| Crystal | Symmetry | System | Functional | Remark | Result |
|---|---|---|---|---|---|
| cubic AlRu | No. 221 | self-supporting film (orientation (100), thickness 1.04 nm), 7 atomic layers, both faces Al-terminated, with 5.6 O atoms/nm² adsorbed in an ordered layer on the top face, 300 K, current along [010], by projection on atomic spheres | DFT (r2SCAN) | - | fraction of the ballistic conductance carried by the adsorbed O atoms 1.5 %; fraction of the ballistic conductance carried by layer 1 from the top (Al) 1.3 %; fraction of the ballistic conductance carried by layer 2 from the top (Ru) 35.0 %; fraction of the ballistic conductance carried by layer 3 from the top (Al) 1.3 %; fraction of the ballistic conductance carried by layer 4 from the top (Ru) 43.4 %; fraction of the ballistic conductance carried by layer 5 from the top (Al) 0.9 % |
| cubic CoSi | No. 198 | self-supporting film (orientation (100), thickness 2.41 nm), 44 atomic layers, both faces Co/Si-terminated and cut 0.87 Å above the next Co/Si layer, 300 K, current along the more conductive in-plane <100> axis, by projection on atomic spheres | DFT (r2SCAN) | magnetic here, unlike the bulk, perhaps spuriously; functionals differ widely on its moments | fraction of the ballistic conductance carried by layer 31 from the top (Si) 0.2 %; fraction of the ballistic conductance carried by layer 32 from the top (Co) 2.8 %; fraction of the ballistic conductance carried by layer 33 from the top (Co) 4.7 %; fraction of the ballistic conductance carried by layer 34 from the top (Si) 0.3 %; fraction of the ballistic conductance carried by layer 35 from the top (Si) 0.3 %; fraction of the ballistic conductance carried by layer 36 from the top (Co) 5.7 % |
| cubic Ag | No. 225 | self-supporting film (orientation (110), thickness 3.05 nm), 21 atomic layers, 300 K, current along [1-10], by projection on atomic spheres | DFT (r2SCAN) | - | ballistic conductance projected onto layer 7 from the top, normalized to the total 4.8 %; ballistic conductance projected onto layer 8 from the top, normalized to the total 4.8 %; ballistic conductance projected onto layer 9 from the top, normalized to the total 4.8 %; ballistic conductance projected onto layer 10 from the top, normalized to the total 4.8 %; ballistic conductance projected onto layer 11 from the top, normalized to the total 4.8 % |
| cubic NiSi2 | No. 225 | self-supporting film (orientation (111), thickness 2.18 nm), 21 atomic layers, both faces Si-terminated and cut 0.78 Å above the next Ni layer, 300 K, current along [10-1], by projection on atomic spheres | DFT (r2SCAN) | - | fraction of the ballistic conductance carried by layer 7 from the top (Si) 2.2 %; fraction of the ballistic conductance carried by layer 8 from the top (Ni) 9.2 %; fraction of the ballistic conductance carried by layer 9 from the top (Si) 2.6 %; fraction of the ballistic conductance carried by layer 10 from the top (Si) 2.4 %; fraction of the ballistic conductance carried by layer 11 from the top (Ni) 8.8 % |
| cubic AlNi | No. 221 | self-supporting film (orientation (110), thickness 1.21 nm), 6 atomic layers, with 8.6 O atoms/nm² adsorbed in an ordered layer on the top face, 300 K, current along [001], by projection on atomic spheres | DFT (r2SCAN) | - | ballistic conductance projected onto layer 6 from the top (Al + Ni), normalized to the total 20.0 % |
| orthorhombic NiSi | No. 62 | self-supporting film (orientation (010), thickness 1.17 nm), 7 atomic layers, with 3.5 N atoms/nm² adsorbed in an ordered layer on the top face, 300 K, current along [100], by projection on atomic spheres | DFT (r2SCAN) | - | ballistic conductance projected onto layer 6 from the top (Ni + Si), normalized to the total 15.1 %; ballistic conductance projected onto layer 7 from the top (Ni + Si), normalized to the total 19.9 % |
| tetragonal Al2Cu | No. 140 | free-standing [001] NW (diameter 0.96 nm), 24 atoms per repeat, as Al16Cu8, 300 K, current along the wire, by projection on atomic spheres | DFT (r2SCAN) | partly reconstructed from the ideal cut; very sensitive to the Fermi level | ballistic conductance projected onto the under-coordinated atoms, normalised to the total 77.0 % |
| cubic AlIr | No. 221 | self-supporting film (orientation (111), thickness 0.78 nm), 9 atomic layers, both faces Al-terminated, 300 K, current along [10-1], by projection on atomic spheres | DFT (r2SCAN) | - | fraction of the ballistic conductance carried by layer 1 from the top (Al) 3.4 %; fraction of the ballistic conductance carried by layer 2 from the top (Ir) 23.5 %; fraction of the ballistic conductance carried by layer 3 from the top (Al) 1.9 %; fraction of the ballistic conductance carried by layer 4 from the top (Ir) 20.6 %; fraction of the ballistic conductance carried by layer 5 from the top (Al) 1.3 % |
| Ru | P63/mmc | free-standing 0.99 nm diameter [0001] nanowire, 24 atoms per repeat, 300 K, current along the wire, by projection on atomic spheres | DFT (r2SCAN) | magnetic here, unlike the bulk, perhaps spuriously; functionals differ widely on its moments | ballistic conductance projected onto the under-coordinated atoms, normalised to the total 80.0 % |
| cubic Ta | No. 229 | self-supporting film (orientation (110), thickness 3.04 nm), 13 atomic layers, 300 K, current along [1-1-1], by projection on atomic spheres | DFT (r2SCAN) | a lower magnetic state may have been missed | ballistic conductance projected onto layer 1 from the top, normalized to the total 7.8 %; ballistic conductance projected onto layer 2 from the top, normalized to the total 6.1 %; ballistic conductance projected onto layer 3 from the top, normalized to the total 7.7 %; ballistic conductance projected onto layer 4 from the top, normalized to the total 8.0 %; ballistic conductance projected onto layer 5 from the top, normalized to the total 8.1 %; ballistic conductance projected onto layer 6 from the top, normalized to the total 8.2 % |
| CoSi2 | Fm-3m | free-standing 1.64 nm diameter [100] nanowire, 90 atoms per repeat, as Co30Si60, 300 K, current along the wire, by projection on atomic spheres | DFT (r2SCAN) | partly reconstructed from the ideal cut; the k-mesh may miscount a channel | ballistic conductance projected onto the under-coordinated atoms, normalised to the total 50.0 % |
| cubic Mo | No. 229 | self-supporting film (orientation (111), thickness 1.18 nm), 13 atomic layers, 300 K, current along [10-1], by projection on atomic spheres | DFT (r2SCAN) | - | ballistic conductance projected onto layer 1 from the top, normalized to the total 10.6 %; ballistic conductance projected onto layer 2 from the top, normalized to the total 6.4 %; ballistic conductance projected onto layer 3 from the top, normalized to the total 9.0 %; ballistic conductance projected onto layer 4 from the top, normalized to the total 7.4 %; ballistic conductance projected onto layer 5 from the top, normalized to the total 5.2 %; ballistic conductance projected onto layer 6 from the top, normalized to the total 9.0 % |
| orthorhombic PtSi | No. 62 | self-supporting film (orientation (100), thickness 1.12 nm), 16 atomic layers, both faces Si-terminated and cut 0.96 Å above the next Pt layer, 300 K, current along [010], by projection on atomic spheres | DFT (r2SCAN) | - | fraction of the ballistic conductance carried by layer 7 from the top (Pt) 7.0 %; fraction of the ballistic conductance carried by layer 8 from the top (Si) 2.1 % |
| cubic Ir | No. 225 | self-supporting film (orientation (100), thickness 1.16 nm), 6 atomic layers, with 6.7 N atoms/nm² adsorbed in an ordered layer on the top face, 300 K, current along [011], by projection on atomic spheres | DFT (r2SCAN) | the adsorbed layer is unstable against desorbing as molecules | ballistic conductance projected onto layer 6 from the top, normalized to the total 19.3 % |
| ZrN | Fm-3m | free-standing 0.92 nm thick (100) film, 4 atomic layers, 300 K, current along [011], by projection on atomic spheres | DFT (r2SCAN) | - | ballistic conductance projected onto layer 1 from the top (Zr + N), normalized to the total 23.5 %; ballistic conductance projected onto layer 2 from the top (Zr + N), normalized to the total 26.5 % |
| hexagonal WC | No. 187 | self-supporting film (orientation (10-10), thickness 1.26 nm), 10 atomic layers, unlike faces with the top one C-terminated, 300 K, current along [0001], by projection on atomic spheres | DFT (r2SCAN) | magnetic here, unlike the bulk, perhaps spuriously; functionals differ widely on its moments; another spin state competes | fraction of the ballistic conductance carried by layer 7 from the top (C) 1.4 %; fraction of the ballistic conductance carried by layer 8 from the top (W) 9.9 %; fraction of the ballistic conductance carried by layer 9 from the top (C) 2.9 %; fraction of the ballistic conductance carried by layer 10 from the top (W) 48.5 % |
| cubic AlRh | No. 221 | free-standing [111] NW (diameter 0.81 nm), 20 atoms per repeat, as Al10Rh10, 300 K, current along the wire, by projection on atomic spheres | DFT (r2SCAN) | - | ballistic conductance projected onto the under-coordinated atoms, normalised to the total 88.0 % |
| cubic TiN | No. 225 | self-supporting film (orientation (100), thickness 1.91 nm), 9 atomic layers, 300 K, current along [011], by projection on atomic spheres | DFT (r2SCAN) | - | ballistic conductance projected onto layer 1 from the top (Ti + N), normalized to the total 10.3 %; ballistic conductance projected onto layer 2 from the top (Ti + N), normalized to the total 12.5 %; ballistic conductance projected onto layer 3 from the top (Ti + N), normalized to the total 10.7 %; ballistic conductance projected onto layer 4 from the top (Ti + N), normalized to the total 10.7 %; ballistic conductance projected onto layer 5 from the top (Ti + N), normalized to the total 11.6 % |
| hexagonal MoP | No. 187 | self-supporting film (orientation (0001), thickness 1.75 nm), 11 atomic layers, both faces Mo-terminated, with 5.5 F atoms/nm² adsorbed in an ordered layer on the top face, 300 K, current along [11-20], by projection on atomic spheres | DFT (r2SCAN) | - | fraction of the ballistic conductance carried by layer 6 from the top (P) 0.8 %; fraction of the ballistic conductance carried by layer 7 from the top (Mo) 11.3 %; fraction of the ballistic conductance carried by layer 8 from the top (P) 0.8 %; fraction of the ballistic conductance carried by layer 9 from the top (Mo) 15.7 %; fraction of the ballistic conductance carried by layer 10 from the top (P) 0.6 %; fraction of the ballistic conductance carried by layer 11 from the top (Mo) 16.0 % |
| cubic Cu | No. 225 | self-supporting film (orientation (110), thickness 4.05 nm), 32 atomic layers, 300 K, current along [1-10], by projection on atomic spheres | DFT (r2SCAN) | - | ballistic conductance projected onto layer 1 from the top, normalized to the total 3.0 %; ballistic conductance projected onto layer 2 from the top, normalized to the total 3.1 %; ballistic conductance projected onto layer 3 from the top, normalized to the total 3.1 %; ballistic conductance projected onto layer 4 from the top, normalized to the total 3.0 %; ballistic conductance projected onto layer 5 from the top, normalized to the total 3.2 %; ballistic conductance projected onto layer 6 from the top, normalized to the total 3.1 % |
| cubic AlCo | No. 221 | self-supporting film (orientation (110), thickness 0.8 nm), 4 atomic layers, with 8.9 Cl atoms/nm² adsorbed in an ordered layer on the top face, 300 K, current along [001], by projection on atomic spheres | DFT (PBEsol) | the adsorbed atoms are so close that they probably repel and overlap | fraction of the ballistic conductance carried by the adsorbed Cl atoms 2.2 %; ballistic conductance projected onto layer 1 from the top (Al + Co), normalized to the total 24.0 %; ballistic conductance projected onto layer 2 from the top (Al + Co), normalized to the total 20.7 %; ballistic conductance projected onto layer 3 from the top (Al + Co), normalized to the total 17.6 %; ballistic conductance projected onto layer 4 from the top (Al + Co), normalized to the total 35.5 % |
| NbAs | I41md | free-standing 2.36 nm thick (001) film, 16 atomic layers, unlike faces with the top one Nb-terminated, 300 K, current along the less conductive in-plane <100> axis, by projection on atomic spheres | DFT (r2SCAN) | magnetic here, unlike the bulk, perhaps spuriously | fraction of the ballistic conductance carried by layer 7 from the top (Nb) 6.3 %; fraction of the ballistic conductance carried by layer 8 from the top (As) 0.7 %; fraction of the ballistic conductance carried by layer 9 from the top (Nb) 5.7 %; fraction of the ballistic conductance carried by layer 10 from the top (As) 1.1 %; fraction of the ballistic conductance carried by layer 11 from the top (Nb) 7.2 %; fraction of the ballistic conductance carried by layer 12 from the top (As) 1.2 % |
| Co | P63/mmc | free-standing 0.85 nm diameter [0001] nanowire, 22 atoms per repeat, 300 K, current along the wire, by projection on atomic spheres | DFT (PBEsol) | a lower magnetic state may have been missed | ballistic conductance projected onto the under-coordinated atoms, normalised to the total 82.0 % |
| cubic Pt | No. 225 | self-supporting film (orientation (100), thickness 1.76 nm), 9 atomic layers, 300 K, current along [011], by projection on atomic spheres | DFT (PBEsol) | - | ballistic conductance projected onto layer 1 from the top, normalized to the total 10.4 %; ballistic conductance projected onto layer 2 from the top, normalized to the total 11.3 %; ballistic conductance projected onto layer 3 from the top, normalized to the total 11.7 %; ballistic conductance projected onto layer 4 from the top, normalized to the total 11.0 %; ballistic conductance projected onto layer 5 from the top, normalized to the total 11.3 % |